Task: estimate the HSE06 result for T′-phase neodymium cuprate (remark: 4f levels left out).
Answer: calculated band-gap energy 2.31 eV

Q: What does r2SCAN+rVV10 give for Bi₄As₄Te₃ (R-3m, rhombohedral)?
A: The calculated band-gap energy is 0.00 eV.

Task: estimate the HSE06 result for CaI₂ (calcium iodide) (Fd-3m, cubic).
Answer: calculated band-gap energy 4.64 eV
Measurements on CaI2 (P-3m1) find a band gap of 6.0 eV.

Q: What does HSE06 give for Na2S (P42/mnm)?
A: The calculated band-gap energy is 2.83 eV.